Calculated properties

scalar-relativistic r²SCAN gives the fluorine–sodium neutral-atom pair in isolation (lowest electronic state found, classical scattering, repulsive part of the potential, Na projectile on a stationary F target, lab-frame energy) (remark: not checked against measurements) a nuclear stopping cross section (at 221 eV) of 207 eV Å², a nuclear stopping cross section (at 663 eV) of 306 eV Å², a nuclear stopping cross section (at 2210 eV) of 446 eV Å² and a nuclear stopping cross section (at 6630 eV) of 514 eV Å². B2GP-PLYP-D3(BJ)//ωB97X-D3(BJ) gives the gas-phase dissociative ionization e⁻ + AlMe2(OSiMe3) → AlMe(OSiMe3) + CH3⁺ + 2 e⁻ (remark: not checked against measurements) a thermochemical threshold energy at 0 K of 13.23 eV. RPBE//r²SCAN+rVV10 predicts that the reaction H(g) → H(surface) on initially clean wurtzite ZnO(10-10) surface after adsorption of 4.5 H atoms per nm² (in-plane supercell area: 1.34 nm2) (remark: not checked against measurements) has a mean reaction energy (from zero up to this coverage) of -2.45 eV. harmonic transition-state theory on rev-vdW-DF2 predicts that Ti(CH3CH(CH2)CH3)Cl3(ad) → TiCl3(ad) + CH3CH(CH2)CH3(ad) (γ-TiAl(110) slab, Al termination) (remark: this method missed its lab check on barriers) has a log10 of the forward rate constant in s⁻¹ (200 °C) of 7.6, a log10 of the forward rate constant in s⁻¹ (300 °C) of 8.7, a log10 of the forward rate constant in s⁻¹ (400 °C) of 9.4 and a log10 of the backward rate constant in s⁻¹ (300 °C, per site at unit coverages) of 10.0.